NaLi2AgSr2S4 (space group Cm) was studied in HSE06 hybrid DFT (remark: doubtful: it includes the strain energy of another functional's geometry), where its energy of mixing from NaLi3Sr2S4 and NaAg3Sr2S4 in the Cm structure equals 2.487 meV/atom.

Cd3HgSeTe3 (space group Amm2) (lattice fixed to that of Pb3HgSeTe3) was studied in mBEEF (remark: doubtful: the gap is so narrow that the bands may be crossed or inverted), where its calculated band gap equals 0.14 eV.

ZnCdGeSe4 (space group I-4) was studied in DFT-LDA, where its volume equals 24.8 Å³/atom.

Within evGW0@r2SCAN, Cu2InScO4 (space group C2/m) (lattice fixed to that of Cu2InAlO4) is found to have a calculated smallest direct gap of 3.154 eV.